monoclinic WO3 (tungsten trioxide) in P2_1/c, N interstitial by HSE06 (remark: a lower state may be missing; a further charge may be stable; this method missed its lab check) -> highest stable charge state 3 e, minimum stable charge q_min 0.00 e
electron-induced heterolytic dissociation NiCl2(OH2) → NiCl2⁻ + H2O⁺ in the gas phase by PBE0-D3(BJ)//ωB97X-D3(BJ) (remark: not checked against measurements) -> thermochemical onset at 0 K 10.31 eV
bare Ru(0001) slab, reaction Hf(OiPr)4 → C12H27HfO4* + H* (by C-H scission; Hf(OiPr)4 = tetraisopropoxohafnium) at a full inhibitor layer of butanethiol (bound by BuSH → C4H9S* + ½ H2; 5.7 per nm²), less one molecule per cell,, 1.57 nm² periodic slab model by rev-vdW-DF2//r2SCAN+rVV10 (remark: not checked against measurements) -> reaction energy with the products still adsorbed, referenced to the separated reactants 0.15 eV
two-atom system of uncharged Fe and Sn in free space, state: lowest found, energy reference: free atoms by scalar-relativistic ωB97M-V (remark: not checked against measurements) -> interatomic potential at 0.3 Å 8232.8 eV, interatomic potential at 0.35 Å 5552.3 eV, interatomic potential at 0.4 Å 3876.9 eV, interatomic potential at 0.45 Å 2801.3 eV, interatomic potential at 0.5 Å 2040.6 eV, interatomic potential at 0.6 Å 1083.6 eV
added fluorine atom in amorphous Ti42Si8N50, average over simulation cells, zero-point energy not included by PBEsol on rescaled r2SCAN geometries (remark: not checked against measurements; for H in metallic glasses such barriers are mostly above the measured ones; a learned potential made the glass) -> Ea,perm (per atom, vs. F2 gas) -1.83 eV
tetragonal (P42/nmc) phase of Hf0.5Zr0.5O2 doped with Ca on 3.12% of cation sites, with 1.56% of the O sites vacant for charge compensation, Zr16Hf15CaO63 SQS supercell, one configuration, matched to the polar phase's (111) plane at -3% biaxial strain, own lowest-energy orientation by PBEsol (remark: the same calculation in r2SCAN+rVV10 missed its lab check; the tetragonal cell is distorted, and is tetragonal only on average) -> energy above the polar Pca2_1 film -31.8 meV per formula unit
aqueous conversion of [Ga(C4H5O6)(H2O)5]²⁺ (octahedral, singlet, ligand bound by 1 carboxyl O, protonated at alcohol O ×2 and carboxyl O) to [Ga(C4H5O6)(H2O)4]²⁺ (octahedral, singlet, ligand bound by 1 alcohol OH and 1 carboxyl O, protonated at alcohol O, carboxyl O and coordinated alcohol O), balanced by liquid water; ligand, in any protonation state: L-tartrate by LC-ωPBE-D3(BJ)/SMD//B3LYP-D4 with no outer waters (remark: not checked against measurements) -> ΔG⦵ at 25 °C 1.6 kJ mol⁻¹
reaction Rh(acac)3* → Rh(CH3C(O)CHC(CH2)O)(acac)2* + H* on Rh(111) precovered with 15.9 Si per nm², 1.57 nm² cell, acac: acetylacetonate by harmonic transition-state theory on RPBE//rev-vdW-DF2 -> base-10 logarithm of the per-site reverse rate constant in s⁻¹ at 300 °C and unit coverages 7.7, log10 of the reactive sticking probability at 300 °C -30.4
gaseous SnH3(SH)⁻, doublet, anion of: trihydrido(sulfanyl)tin by ωB97X-D3(BJ) -> shortest Sn–H bond length (central atom to ligand) 1.748 Å, longest Sn(center)–H(ligand) distance 1.826 Å, Sn–S distance 2.717 Å, minimum bond angle θ(H–Sn–H) 97 degrees, widest H–Sn–H angle 101 degrees, smallest angle subtended at tin by its hydrogen and sulfur neighbours 91 degrees
C on Si's site with added H near the interface of HfO2/SiO2 on Si0.75Ge0.25(001) strained to Si, 3.1 Å into Si0.75Ge0.25 from interface 1 (top (001) face of Si0.75Ge0.25, in contact with SiO2) by TASK (remark: one site in one model; the same calculation in HSE06 missed its lab check) -> thermodynamic charge transition level ε(0/-1) referenced to the Si0.75Ge0.25 valence band maximum 0.57 eV
baddeleyite (zirconia), Mg replacing Zr, defect charge of 0 by r²SCAN -> O Bader charge (one atom, 2.0 Å from the defect center) -1.38 e, q_Bader(O) for one atom at 2.1 Å from the defect center (3rd highest in value of 3 site types there) -1.38 e, Bader atomic charge of a single oxygen atom located 2.1 Å from the centre of the defect, ranked 2nd highest by value of 3 types at that distance -1.32 e, O Bader charge QB (single atom, 2.1 Å from defect centre, max. value among 3 types there) -0.75 e, Bader charge on a single O atom at 2.3 Å from the defect centre, the lower of 2 distinct values there -1.38 e, q_Bader(O) for one atom 2.3 Å from the defect center (higher of 2 distinct values at this distance) -0.77 e
diamond cubic silicon, substitutional In, charge 0, spin 1/2, about Cs symmetry, nucleus: Si with 4 Si at 2.33 to 2.36 Å, 2.33 Å from the atom with the most spin by DD-PBE0 on HSE06 geometries (remark: the cell is far too small for this state; the isotropic part lacks core polarization) -> isotropic hyperfine constant a(²⁹Si) 3.02 MHz, A_dip(²⁹Si) (A∥ = A_iso + 2A_dip) -2.10 MHz
AlN(10-10) surface with each top-layer Al capped by one NH2 and each top-layer N by one H, band of the antisymmetric Al-N stretch of NH bonded to three Al (mixed with the skeletal bend at NH bonded to three Al; one mode per cell) at the reacting site after the step N-H* + HfCl4 → N-HfCl3* + HCl, slab model with a cell area of 0.9 nm² by HSE06-D3(BJ) (remark: the product may have lower forms) -> d_avg of the bonds involved in the stretching mode 1.874 Å
cubic AuAl2 (purple plague) in Fm-3m, bound N–vacancy pair, with the vacancy on the Al site, by r2SCAN+rVV10 on rescaled r2SCAN geometries (remark: not checked against measurements) -> common logarithm of the vacancy content per matrix atom that puts half of the N in N–vacancy complexes at 100 °C -19.3, common logarithm of the vacancy content per matrix atom that puts half of the N in N–vacancy complexes at 400 °C -10.7, common logarithm of the vacancy content per matrix atom that puts half of the N in N–vacancy complexes at 800 °C -6.6
GaN/SiO2 heterostructure formed on the polar surfaces of GaN, O atom (bonded to 1 Si at 1.59 Å and 1 Ga at 1.78 Å with an angle of 131°; 1.5 Å into the amorphous SiO2 from the interface at the N face (000-1) of GaN) in a stack by PBEsol ΔSCF on HSE06 geometries (remark: atoms' shifts narrowly missed their lab check; one small model of the interface) -> O 1s XPS peak shift towards higher binding energy from the average position inside the amorphous SiO2 -1.16 eV, initial-state component of the oxygen 1s chemical shift from the mean peak position inside the amorphous SiO2 -0.33 eV, ΔBE(O 1s) from final-state screening (vs. a-SiO2 interior average) -0.83 eV
an intermediate of the gas-phase addition MoO2Cl2 + HCHO → Mo(HCOO)(OH)Cl2, singlet, whose only reacting bonds are the old H-C and the new C-O by ωB97X-D3(BJ) -> relative entropy at 298 K and 1 bar (vs. separated reactants) -168.2 J/(mol K), length of the additional Mo-O bond between the two reactants 1.95 Å, order of the additional molybdenum-oxygen bond between the two reacting species from Mayer analysis 0.92, Hirshfeld fragment charge (first reactant) 0.09 e
isolated Mo atom on unsupported graphene with a divacancy whose rim has 4 C sites occupied by O by RPBE on r2SCAN+rVV10 geometries (remark: the same calculation in r2SCAN+rVV10 missed its lab check; a lower state that displaces an atom of the sheet isn't counted) -> binding strength at the deepest site, measured from the isolated atom (positive if bound) 1.26 eV, lowest-energy-site energy with respect to an adatom on the pristine monolayer -1.43 eV
SiO2(101) surface (α-cristobalite) bearing 4.9 OH/nm² as single silanols, reaction O-H* + AlMe2Cl → O-AlMeCl* + CH4 (first ligand exchange), 1.63 nm² simulation cell by ωB97M-V//r2SCAN+rVV10 (remark: not checked against measurements) -> adsorption energy of the reactant before it reacts (negative values mean binding) -1.40 eV, energy of reaction between isolated reactants and isolated products -2.77 eV, energy of the adsorbed products relative to the separated reactants, before desorption -2.94 eV, desorption energy of the gas-phase product 0.17 eV
InP in F-43m, in tension along [110], other stresses relaxed by r²SCAN -> strain energy at 26.2% tensile strain 297.0 meV per atom, strain energy at 27.5% tensile strain 314.6 meV per atom
dissociation step cyclo[C(CH3)(SiCl2)CHCHCHCH]_ads → CpMe_ads + SiCl2_ads on the PtSi(011) slab terminated by Si (bulk cell axes b < a < c) by r2SCAN+rVV10//rev-vdW-DF2 (remark: not checked against measurements) -> reaction energy relative to isolated adsorbed species, without coadsorbate interactions 0.50 eV
rutile SnO2 in P42/mnm, F on O's site by DD-RSH-CAM (remark: a further charge may be stable; this method missed its lab check) -> highest stable charge state 1 e, minimum stable charge q_min 0.00 e
the first intermediate in the aqueous cleavage of the Si-O bond of Si(OH)F2-OSi(OH)3 (a cluster model of SiO2) by F⁻, 3 further explicit waters, etchant at 1 mol/L, associative path; at this point: adduct by B3LYP-D4/C-PCM -> distance between the central Si and the leaving O 1.640 Å
aqueous cleavage of the Si-C bond of SiF-CH2 at a corner of the cage Si4(CH2)6, whose other corners bear H (a cluster model of SiC) by HF2⁻, microsolvated by 3 extra waters, 1 mol/L etchant, associative route by ωB97M-V/C-PCM//B3LYP-D4 (remark: this method missed its lab check; the change with temperature is unreliable) -> log10(k_Eyring/s⁻¹) per bond at 80 °C with 1 mol/L etchant -13.0
3C-SiC in F-43m, Ga on C's site, charge -1 by HSE06 -> nearest-neighbor Ga–Si distance (4 Si atoms) 2.13 Å, spring constant along the Ga–Si axis for each of the 4 nearest Si atoms 17.0 eV/Å²
amorphous multicomponent oxide with In, Ga and Zn cations in a mole ratio of 1:3:6, O atom (bonded to 1 In, 1 Ga and 1 Zn; 2.85 Å from the defect) at an O vacancy holding one H (charge +1; as H on metal; the missing O was bonded to 1 Ga and 3 Zn; nearest metals Ga at 1.7 Å, Zn at 2.1 Å, Zn at 2.4 Å, Zn at 2.8 Å and Zn at 3.3 Å) by r²SCAN (remark: such values missed their lab check; a learned potential made the glass) -> ¹⁷O QCC (C_Q) 5.68 MHz, asymmetry parameter η of the electric field gradient tensor 0.59
cubic AlSc in Pm-3m, F interstitial, F incorporated from HF with loss of H2, at its preferred site coordinated to 2 Al and 4 Sc by RPBE on rescaled r2SCAN geometries (remark: not checked against measurements) -> solution energy without ZPE correction 0.17 eV, ZPE-corrected solution energy (ZPE from r2SCAN) 0.10 eV
OH adsorbed on the Mo(110) surface precovered with 15.2 × 10^14 O atoms/cm², periodic surface cell of 1.12 square nanometres by rev-vdW-DF2 (remark: the surface itself rearranges) -> Bader net charge Q_ads -0.38 e, ΔWF on adsorption 0.02 eV, highest harmonic wavenumber of the adsorbate 3620 cm⁻¹
Ca-doped BaTiO3 perovskite (7 Ca replacing Ba per 8 f.u.), one quasi-random supercell, stress: none, space group: Pm, pseudocubic axes: a ≤ b ≤ c by LDA (remark: not checked against measurements; includes local shifts around the defects) -> average polar displacement of Ti along a 0.000 Å, site-averaged Ti polar displacement δb 0.116 Å, average c-axis polar displacement of titanium atoms 0.101 Å
two-atom system of uncharged Na and Bi in free space, state: lowest found, energy reference: free atoms by scalar-relativistic CCSD(T) (remark: not checked against measurements; lacks spin-orbit coupling, which matters here) -> interatomic potential at 0.9 Å 191.9 eV, interatomic potential at 1 Å 122.7 eV, interatomic potential at 1.1 Å 79.16 eV, interatomic potential at 1.2 Å 52.00 eV, interatomic potential at 1.3 Å 34.86 eV, interatomic potential at 1.4 Å 23.87 eV
a-Al2O3 with a surface OH coverage of 7.2 per nm², inhibitor layer of 1,2-ethanedithiol (bound by ethanedithiol + OH* → C2H5S2* + H2O), 1.11 nm² periodic slab model by r2SCAN+rVV10 (remark: this method missed its lab check on layers' densities and losses; one patch of a glass that a learned potential made; the full layer is unfavourable at 200 °C and 100 Pa; the slab has a lower form) -> reaction energy per additional molecule on increasing the coverage from 1.8 to 2.7 nm⁻² 0.20 eV, reaction energy per additional molecule on increasing the coverage from 2.7 to 3.6 nm⁻² 0.59 eV
amorphous Ga2O3, Ga atom (neighbours O at 1.87, 1.88, 1.88, 1.99 and 2.07 Å; nearest metal Ga at 2.86 Å; 2.16 Å from the defect) at an O vacancy (charge +1; the missing O was bonded to 4 Ga; nearest metals Ga at 1.8 Å, Ga at 2.2 Å, Ga at 2.2 Å, Ga at 2.3 Å and Ga at 3.4 Å) by HSE06 on r2SCAN geometries (remark: not checked against measurements; a learned potential made the glass; this method's Ga and In couplings were 30 to 70% too small in two measured radicals; the isotropic part lacks core polarization; this form is never the stable one in HSE06) -> A_iso(⁶⁹Ga) 37.6 MHz, ⁶⁹Ga hyperfine tensor eigenvalue closest to zero 33.2 MHz, ⁶⁹Ga hyperfine coupling Ayy (intermediate-magnitude principal value) 34.3 MHz, principal value of A(⁶⁹Ga) with the largest magnitude 45.2 MHz
atomic H adsorbed on Al-terminated θ-CuAl2(001) precovered with 2.2 acac per nm², 1.83 nm² cell, acac: acetylacetonate by rev-vdW-DF2 (remark: this method missed its lab check on clean surfaces; the layer has a lower arrangement that the search missed) -> H2(g)-referenced formation energy -0.29 eV